Simulation summary

r2SCAN meta-GGA run on ScTaPd14 (space group P4/mmm) finished: calculated band gap in the presence of spin-orbit coupling = 0.00 eV
r2SCAN meta-GGA run on intermetallic TiRuSn (space group Pnma) finished: calculated band gap in the presence of spin-orbit coupling = 0.00 eV
r2SCAN meta-GGA run on Mn2PtAl (space group I-4m2) finished: calculated band gap in the presence of spin-orbit coupling = 0.00 eV
r2SCAN meta-GGA run on intermetallic Y4PdSn3 (space group Pmm2) finished: calculated band gap in the presence of spin-orbit coupling = 0.00 eV
r2SCAN+rVV10 run on U2TiSe6 (space group C2/m) finished: calculated band gap in the presence of spin-orbit coupling = 0.00 eV
r2SCAN meta-GGA run on intermetallic ScHfNi4Ga2 (space group P-6m2) finished: calculated band gap in the presence of spin-orbit coupling = 0.00 eV
r2SCAN meta-GGA run on neodymium rhenium silicide (NdRe4Si2) (space group Pnnm) (remark: 4f levels left out) finished: calculated band gap in the presence of spin-orbit coupling = 0.00 eV
r2SCAN meta-GGA run on intermetallic Ca2IrPd3Ga4 (space group P-4m2) finished: calculated band gap in the presence of spin-orbit coupling = 0.00 eV